We ran DFT-r2SCAN on Pt4CuGa [C2/m] and found that its plasma energy ħω_p is 6.32 eV, its rms band velocity at the Fermi level is 7.13 ×10⁵ m/s, its ρ_0λ product is 9.09 ×10⁻¹⁶ Ω m², its minimum plasma frequency is 5.54 eV, its maximum plasma frequency is 7.37 eV and its resistivity × MFP along the best axis is 6.52 ×10⁻¹⁶ Ω m².
When Sc2AgGa3 [Pmm2] is calculated with DFT-r2SCAN, the 3d-projected electron count per Sc site in the occupied bands is 1.9, the centroid of the occupied Sc 3d PDOS (E_F = 0) is -1.80 eV, the 4d-projected electron count per Ag site in the occupied bands is 9.7, the centroid of the occupied Ag 4d PDOS (E_F = 0) is -5.55 eV, the 4s-projected electron count per Ga site in the occupied bands is 1.1 and the centroid of the occupied Ga 4s PDOS (E_F = 0) is -6.92 eV.
We ran r2SCAN+rVV10 on Tl5LaCl8 [I-4] and found that its energy spacing of the two uppermost valence bands is 0.00 eV.
When LaTiNbO6 [C2] is calculated with r2SCAN shifted to the HSE06 gap, the static refractive index n(0) is 2.13, the electronic contribution to the dielectric constant is 4.53, the refractive index n (λ = 589 nm) is 2.18, the birefringence in the long-wavelength limit is 0.126, the double refraction for 589 nm light is 0.138 and the V_d is 29.
We ran DFT-r2SCAN on Sc2InB2 [Cmmm] and found that its single-crystal elastic constant C11 is 309 GPa, its single-crystal elastic constant C12 is 65.8 GPa, its single-crystal elastic constant C13 is 54.1 GPa, its single-crystal elastic constant C22 is 128 GPa, its single-crystal elastic constant C23 is 92.8 GPa and its single-crystal elastic constant C33 is 203 GPa.
When C18H12N2O4Zn [P-1] is calculated with r2SCAN+rVV10, the D_calc is 1.61 g cm⁻³.
When GdSn3 [Pm-3m] is calculated with DFT-r2SCAN, the 5d-projected electron count per Gd site in the occupied bands is 2.3, the centroid of the occupied Gd 5d PDOS (E_F = 0) is -3.06 eV, the 4f-projected electron count per Gd site in the occupied bands is 7.1, the centroid of the occupied Gd 4f PDOS (E_F = 0) is -5.90 eV, the 5s-projected electron count per Sn site in the occupied bands is 1.5 and the centroid of the occupied Sn 5s PDOS (E_F = 0) is -7.18 eV.
We ran DFT-r2SCAN on V2Ir3Ga [P4/mmm] and found that its heat of formation is -0.55 eV atom⁻¹.